- MgGeO3 [C2/m]: DFT-PBEsol (remark: doubtful) direction-averaged hole mass mh (harmonic mean) 7.468 m_e
- trigonal Cs2Rb2IrCuC4 [P3m1]: DFT-PBEsol direction-averaged hole mass mh (harmonic mean) 0.641 m_e, ΔH_mix relative to Rb4IrCuC4 (P-3m1) and Cs4IrCuC4 (P-3m1) 4.725 meV/atom
- monoclinic InGaAlAs3 [Pm]: PBE+D3 direction-averaged hole mass mh (harmonic mean) 0.090 m_e
- r-BN [R3m], two-dimensional structure, layer number N = 1: DFT (LDA) direction-averaged hole mass mh (harmonic mean) 0.617 m_e
- Cd3Br2Cl4 [P-1]: PBE+D3(BJ) direction-averaged hole mass mh (harmonic mean) 1.248 m_e, G_VRH 9.12 GPa, Young's modulus (Voigt–Reuss–Hill average) 23.59 GPa, highest zone-center phonon frequency of the computed cell 212.3 cm^-1, ΔH_mix relative to CdCl2 (R-3m) and CdBr2 (R-3m) 1.731 meV/atom, isotropic Poisson ratio (VRH) 0.294
- monoclinic InGaAlN3 [P2_1]: PBE+D3 direction-averaged hole mass mh (harmonic mean) 0.467 m_e
- cubic Cs2KScH6 [Fm-3m]: DFT-PBEsol direction-averaged hole mass mh (harmonic mean) 1.118 m_e
- HfZrCl8 [P2]: PBE+D3(BJ) (remark: doubtful) direction-averaged hole mass mh (harmonic mean) 2.041 m_e
- monoclinic Ga3AsP2O12 [C2]: DFT (r2SCAN) (remark: doubtful) direction-averaged hole mass mh (harmonic mean) 3.528 m_e
- monoclinic HfSn2Se6 [C2/m], two-dimensional structure, layer number N = 1: PBE+D3(BJ) direction-averaged hole mass mh (harmonic mean) 0.277 m_e
- ZnSnO3 [C2/m]: WC (remark: doubtful) direction-averaged hole mass mh (harmonic mean) 2.528 m_e
- tetragonal Ba4F4BrClI2 [I4mm]: DFT-PBE (remark: doubtful) direction-averaged hole mass mh (harmonic mean) 1.144 m_e
- tetragonal Mg2CdPbF8 [I4/mmm]: DFT-PBEsol direction-averaged hole mass mh (harmonic mean) 2.562 m_e, highest zone-center phonon frequency of the computed cell 419.9 cm^-1
- rhombohedral NaLiTaNbO6 [R3]: PW91 (remark: doubtful) direction-averaged hole mass mh (harmonic mean) 2.432 m_e
- trigonal RbK2AgCr2O8 [P-3m1]: PBE+U (remark: doubtful) direction-averaged hole mass mh (harmonic mean) 6.588 m_e
- cubic Ca3ZnF8 [Pm-3m]: DFT (r2SCAN) direction-averaged hole mass mh (harmonic mean) 3.049 m_e
- InGaS2 [R3m]: rev-vdW-DF2 direction-averaged hole mass mh (harmonic mean) 0.283 m_e
- alpha-PtO2 [P-3m1]: vdW-DF-C09 direction-averaged hole mass mh (harmonic mean) 2.103 m_e
- rhombohedral GeBiSbSe4 [R3m]: DFT (LDA) (remark: doubtful: the gap is so narrow that the bands may be inverted) direction-averaged hole mass mh (harmonic mean) 0.164 m_e
- rhombohedral CdCl2 [R-3m], two-dimensional structure, 2 ML: rev-vdW-DF2 (remark: doubtful) direction-averaged hole mass mh (harmonic mean) 1.133 m_e
- orthorhombic ZrNBr [Pmmn], two-dimensional structure, 3 ML: DFT (LDA) direction-averaged hole mass mh (harmonic mean) 0.484 m_e
- rhombohedral BiSbSeS2 [R3m]: DFT (LDA) (remark: doubtful: the gap is so narrow that the bands may be inverted) direction-averaged hole mass mh (harmonic mean) 0.614 m_e
- monoclinic Hf2ZrS6 [C2/m]: PBE+D3(BJ) direction-averaged hole mass mh (harmonic mean) 0.650 m_e, G_VRH 28.62 GPa, Young's modulus (Voigt–Reuss–Hill average) 69.31 GPa
- monoclinic CrMoO6 [Pm]: LDA+U (remark: doubtful: it relaxed to a cell whose proportions differ from the given one's by over 8%) direction-averaged hole mass mh (harmonic mean) 2.391 m_e, ΔH_mix relative to CrO3 (Ama2) and MoO3 (Ama2) 2.400 meV/atom